When Pt3SnO8 [P2/m] is calculated with r2SCAN meta-GGA, the magnetic moment is 0.00 μB/atom.
When Cs2SnO3 [C2/m] is calculated with r2SCAN meta-GGA, the magnetic moment is 0.00 μB/atom.
We ran r2SCAN meta-GGA on ScZr4B4C3 [P-3m1] and found that its magnetic moment is 0.00 μB/atom.
When α-beryllium hydride is calculated with HSE06 hybrid DFT, the magnetic moment is 0.00 μB/atom.
We ran r2SCAN+rVV10 on zinc-blende mercury selenide and found that its magnetic moment is 0.00 μB/atom.
When LuInO3 [R-3] is calculated with r2SCAN meta-GGA, the magnetic moment is 0.00 μB/atom.
We ran r2SCAN meta-GGA on Co1 Ni1 [R$\bar{3}$m] and found that its magnetic moment is 1.27 μB/atom. When Co1 Ni1 (Fm-3m) is measured, the saturation moment per atom is 1.2 μB (extrapolated to 0 K and infinite field, magnetic induction).
We ran r2SCAN meta-GGA on Ru1 Si1 W1 [Pnma] and found that its magnetic moment is 0.00 μB/atom.
When Mg23 Sr6 Zn1 [Fm$\bar{3}$m] is calculated with r2SCAN meta-GGA, the magnetic moment is 0.00 μB/atom.
When Cl6 Mn1 Zr2 [P$\bar{3}$m1] is calculated with r2SCAN+U+rVV10, the magnetic moment is 0.00 μB/atom.
We ran r2SCAN meta-GGA on Cs8Sb [I4/m] and found that its magnetic moment is 0.00 μB/atom.
When I4 Mg1 Sr1 [Pnma] is calculated with r2SCAN+rVV10, the magnetic moment is 0.00 μB/atom.
We ran r2SCAN meta-GGA on Li2 S9 Zr7 [P$\bar{6}$m2] (remark: the magnetic order is undecided) and found that its magnetic moment is 0.08 μB/atom.
When Rh2 Se3 Si1 [Pm] is calculated with r2SCAN+rVV10, the magnetic moment is 0.00 μB/atom.
We ran r2SCAN meta-GGA on B2 Mn1 Re1 Ta1 [P4/mbm] and found that its magnetic moment is 0.00 μB/atom.
We ran r2SCAN meta-GGA on Al2MoO6 [P42/mnm] and found that its magnetic moment is 0.00 μB/atom.
We ran r2SCAN meta-GGA on Bi2 C1 Ca6 O1 [Fm$\bar{3}$m] and found that its magnetic moment is 0.00 μB/atom.
We ran r2SCAN meta-GGA on L12 Cu$_3$Al and found that its magnetic moment is 0.00 μB/atom.
We ran DFT (PBEsol) on Hf1 Nb3 Ti2 [C2/m] and found that its magnetic moment is 0.00 μB/atom.
We ran r2SCAN meta-GGA on Mn2 N1 Te1 [P4/nmm] and found that its magnetic moment is 0.47 μB/atom.
We ran r2SCAN+rVV10 on ordered Mg$_{0.5}$Cd$_{2.5}$As$_2$ [Ibca] and found that its magnetic moment is 0.00 μB/atom.
We ran r2SCAN meta-GGA on Al1 Cs4 Ga1 Sb4 [Pnma] and found that its magnetic moment is 0.00 μB/atom.
We ran rev-vdW-DF2 on As1 Ba1 Bi1 F4 Pb1 [P3m1] and found that its magnetic moment is 0.00 μB/atom.
When Al1 Cu4 Zn5 [R$\bar{3}$m] is calculated with r2SCAN meta-GGA, the magnetic moment is 0.00 μB/atom.